DFT results

We ran PBEsol (partly with r2SCAN force constants) + T-matrix and Boltzmann transport on a substitutional Pt impurity at the In site (Pt<sub>In</sub>) in IGZO (ZnInGaO<sub>4</sub>) (R3m) (ordered structure, charge state +1, phonon-carrier scattering neglected, defect concentration 1×10²⁰ cm⁻³, directionally averaged) (remark: the same calculation in r2SCAN missed its lab check on dopants that give free carriers; the real, disordered material conducts heat much less well) and found that its lattice thermal conductivity κ<sub>L</sub> at 300 K in the mass-only approximation for defect scattering is 21.0 W/m·K.